Within rev-vdW-DF2, Rh(acac)(CO)$_2$ on Rh(100) (acac: acetylacetonate) (remark: this method missed its lab check on binding energies) is found to have a Gibbs adsorption energy within the harmonic approximation at 200 °C and 10 Pa of -2.58 eV, a Gibbs adsorption energy within the harmonic approximation at 300 °C and 10 Pa of -2.25 eV and a Gibbs adsorption energy within the harmonic approximation at 400 °C and 10 Pa of -1.93 eV.
Within RPBE//rev-vdW-DF2, HCN adsorbate on D0₂₃-type ZrAl$_3$(110), Al termination (remark: the same calculation in rev-vdW-DF2 missed its lab check on binding energies) is found to have a Gibbs adsorption energy within the harmonic approximation at 200 °C and 10 Pa of 0.12 eV, a Gibbs adsorption energy within the harmonic approximation at 300 °C and 10 Pa of 0.38 eV and a Gibbs adsorption energy within the harmonic approximation at 400 °C and 10 Pa of 0.64 eV.
I atom adsorbed on the Si-terminated Mo$_5$Si$_3$(110) surface was studied in optB88-vdW//rev-vdW-DF2 (remark: the same calculation in rev-vdW-DF2 missed its lab check on binding energies), where its Gibbs adsorption energy within the harmonic approximation at 200 °C and 10 Pa equals -2.07 eV, its Gibbs adsorption energy within the harmonic approximation at 300 °C and 10 Pa equals -1.87 eV and its Gibbs adsorption energy within the harmonic approximation at 400 °C and 10 Pa equals -1.66 eV.
BH2N(C(CH3)(NCH3))(CH3) adsorbed on Co(0001) was studied in rev-vdW-DF2 (remark: this method missed its lab check on binding energies; a lower, chelated state may have been missed), where its Gibbs adsorption energy within the harmonic approximation at 400 °C and 10 Pa equals -0.25 eV.
Zn(C$_2$H$_5$)(acac) on Pt(111) (acac: acetylacetonate) was studied in rev-vdW-DF2 (remark: this method missed its lab check on binding energies; a bond is so stretched that an adsorbate may be little more than its pieces; a pose with a barely broken bond is lower; some starts fell apart, so it may be short-lived), where its Gibbs adsorption energy within the harmonic approximation at 200 °C and 10 Pa equals -0.90 eV, its Gibbs adsorption energy within the harmonic approximation at 300 °C and 10 Pa equals -0.57 eV and its Gibbs adsorption energy within the harmonic approximation at 400 °C and 10 Pa equals -0.25 eV.
SiH$_2$F$_2$ on Si-terminated HfSi(210) (b < c < a setting) was studied in optB88-vdW//rev-vdW-DF2 (remark: the same calculation in rev-vdW-DF2 missed its lab check on binding energies; some starts fell apart, so it may be short-lived), where its Gibbs adsorption energy within the harmonic approximation at 200 °C and 10 Pa equals -0.03 eV, its Gibbs adsorption energy within the harmonic approximation at 300 °C and 10 Pa equals 0.23 eV and its Gibbs adsorption energy within the harmonic approximation at 400 °C and 10 Pa equals 0.49 eV.
Within RPBE//rev-vdW-DF2, NiCl$_2$ surface species on a Ni$_2$Al$_3$(10$\bar{1}$1) slab with aluminum termination (remark: the same calculation in rev-vdW-DF2 missed its lab check on binding energies) is found to have a Gibbs adsorption energy within the harmonic approximation at 200 °C and 10 Pa of -3.28 eV, a Gibbs adsorption energy within the harmonic approximation at 300 °C and 10 Pa of -3.02 eV and a Gibbs adsorption energy within the harmonic approximation at 400 °C and 10 Pa of -2.76 eV.
AlH2(iPr-amd) adsorbed on Al/Cu-terminated η2-CuAl(001) (axes b < c < a) (iPr-amd: N,N'-diisopropylacetamidinate) was studied in optB88-vdW//rev-vdW-DF2 (remark: the same calculation in rev-vdW-DF2 missed its lab check on binding energies), where its Gibbs adsorption energy within the harmonic approximation at 200 °C and 10 Pa equals -0.66 eV, its Gibbs adsorption energy within the harmonic approximation at 300 °C and 10 Pa equals -0.34 eV and its Gibbs adsorption energy within the harmonic approximation at 400 °C and 10 Pa equals -0.02 eV.
Within r2SCAN+rVV10//rev-vdW-DF2, EtCpH adsorbed on Al-terminated NiAl(100) (EtCpH: 1-ethylcyclopentadiene) (remark: the same calculation in rev-vdW-DF2 missed its lab check on binding energies) is found to have a Gibbs adsorption energy within the harmonic approximation at 200 °C and 10 Pa of -1.36 eV, a Gibbs adsorption energy within the harmonic approximation at 300 °C and 10 Pa of -1.05 eV and a Gibbs adsorption energy within the harmonic approximation at 400 °C and 10 Pa of -0.74 eV.
Within RPBE//rev-vdW-DF2, Al(N(CH$_3$)$_2$)2F(ads) on aluminum/ruthenium-terminated RuAl(110) (remark: the same calculation in rev-vdW-DF2 missed its lab check on binding energies) is found to have a Gibbs adsorption energy within the harmonic approximation at 200 °C and 10 Pa of 0.37 eV, a Gibbs adsorption energy within the harmonic approximation at 300 °C and 10 Pa of 0.68 eV and a Gibbs adsorption energy within the harmonic approximation at 400 °C and 10 Pa of 1.00 eV.
Ru(dmbd)(CO)3 adsorbed on Ru(10-15) (dmbd: 2,3-dimethylbutadiene) was studied in r2SCAN+rVV10//rev-vdW-DF2 (remark: the same calculation in rev-vdW-DF2 missed its lab check on binding energies), where its Gibbs adsorption energy within the harmonic approximation at 200 °C and 10 Pa equals -4.10 eV, its Gibbs adsorption energy within the harmonic approximation at 300 °C and 10 Pa equals -3.78 eV and its Gibbs adsorption energy within the harmonic approximation at 400 °C and 10 Pa equals -3.46 eV.
Within r2SCAN+rVV10//rev-vdW-DF2, SiH$_3$F on the Ni/Si-terminated NiSi(010) surface (b < a < c setting) (remark: the same calculation in rev-vdW-DF2 missed its lab check on binding energies) is found to have a Gibbs adsorption energy within the harmonic approximation at 200 °C and 10 Pa of 0.10 eV, a Gibbs adsorption energy within the harmonic approximation at 300 °C and 10 Pa of 0.35 eV and a Gibbs adsorption energy within the harmonic approximation at 400 °C and 10 Pa of 0.60 eV.
Within optB88-vdW//rev-vdW-DF2, NO adsorbed on the TiSi$_2$ (131) facet terminated by silicon and titanium (C54 structure, a axis shortest, c axis longest) (remark: the same calculation in rev-vdW-DF2 missed its lab check on binding energies) is found to have a Gibbs adsorption energy within the harmonic approximation at 200 °C and 10 Pa of -2.50 eV, a Gibbs adsorption energy within the harmonic approximation at 300 °C and 10 Pa of -2.24 eV and a Gibbs adsorption energy within the harmonic approximation at 400 °C and 10 Pa of -1.98 eV.
Within r2SCAN+rVV10//rev-vdW-DF2, 1,3-CHD/Ir(100) (chd: 1,3-cyclohexadiene) (remark: the same calculation in rev-vdW-DF2 missed its lab check on binding energies) is found to have a Gibbs adsorption energy within the harmonic approximation at 200 °C and 10 Pa of -2.01 eV, a Gibbs adsorption energy within the harmonic approximation at 300 °C and 10 Pa of -1.72 eV and a Gibbs adsorption energy within the harmonic approximation at 400 °C and 10 Pa of -1.43 eV.
Within optB88-vdW//rev-vdW-DF2, the SiClI$_3$ adsorbate on a Mo/Si-terminated (110) slab of tetragonal MoSi$_2$ (remark: the same calculation in rev-vdW-DF2 missed its lab check on binding energies) is found to have a Gibbs adsorption energy within the harmonic approximation at 200 °C and 10 Pa of -1.79 eV, a Gibbs adsorption energy within the harmonic approximation at 300 °C and 10 Pa of -1.52 eV and a Gibbs adsorption energy within the harmonic approximation at 400 °C and 10 Pa of -1.25 eV.
Al(Me-AMD)(C$_2$H$_5$)$_2$ adsorbed on Al/Rh-terminated RhAl(110) (Me-amd: N,N'-dimethylacetamidinate) was studied in optB88-vdW//rev-vdW-DF2 (remark: the same calculation in rev-vdW-DF2 missed its lab check on binding energies), where its Gibbs adsorption energy within the harmonic approximation at 200 °C and 10 Pa equals -0.18 eV and its Gibbs adsorption energy within the harmonic approximation at 300 °C and 10 Pa equals 0.16 eV.
Within r2SCAN+rVV10//rev-vdW-DF2, Ru(chd)(CO)3 adsorbed on Ru/Si-terminated CsCl-type RuSi(110) (chd: 1,3-cyclohexadiene) (remark: the same calculation in rev-vdW-DF2 missed its lab check on binding energies) is found to have a Gibbs adsorption energy within the harmonic approximation at 200 °C and 10 Pa of -0.50 eV, a Gibbs adsorption energy within the harmonic approximation at 300 °C and 10 Pa of -0.19 eV and a Gibbs adsorption energy within the harmonic approximation at 400 °C and 10 Pa of 0.11 eV.
Within RPBE//rev-vdW-DF2, Cu(P(CH3)3)(acac) adsorbed on Al/Cu-terminated θ-CuAl2(101) (acac: acetylacetonate) (remark: the same calculation in rev-vdW-DF2 missed its lab check on binding energies; some starts fell apart, so it may be short-lived) is found to have a Gibbs adsorption energy within the harmonic approximation at 200 °C and 10 Pa of 0.59 eV, a Gibbs adsorption energy within the harmonic approximation at 300 °C and 10 Pa of 0.89 eV and a Gibbs adsorption energy within the harmonic approximation at 400 °C and 10 Pa of 1.19 eV.
adsorbed SiCl$_3$F on ZrSi$_2$(021) (axes c < a < b) with Si termination was studied in optB88-vdW//rev-vdW-DF2 (remark: the same calculation in rev-vdW-DF2 missed its lab check on binding energies), where its Gibbs adsorption energy within the harmonic approximation at 200 °C and 10 Pa equals 0.75 eV, its Gibbs adsorption energy within the harmonic approximation at 300 °C and 10 Pa equals 0.99 eV and its Gibbs adsorption energy within the harmonic approximation at 400 °C and 10 Pa equals 1.22 eV.
Within optB88-vdW//rev-vdW-DF2, Al(C2H5)2I adsorbed on Al-terminated Al3Ti(110) (remark: the same calculation in rev-vdW-DF2 missed its lab check on binding energies; some starts fell apart, so it may be short-lived) is found to have a Gibbs adsorption energy within the harmonic approximation at 200 °C and 10 Pa of -0.03 eV and a Gibbs adsorption energy within the harmonic approximation at 300 °C and 10 Pa of 0.25 eV.